SrLaTiO4 (space group Aem2) by HSE06 => calculated minimum direct band gap 1.54 eV
AgAuCl4 (space group C2/c) by HSE06 => calculated minimum direct band gap 1.78 eV, calculated Eg (with SOC) 1.83 eV, calculated lowest direct bandgap including spin-orbit interaction 1.83 eV
RbH5 (space group C2/m) by HSE06 => calculated minimum direct band gap 3.62 eV, calculated Eg (with SOC) 3.27 eV
Eu3(BO3)2F3 (space group C2/c) by r²SCAN => calculated minimum direct band gap 0.24 eV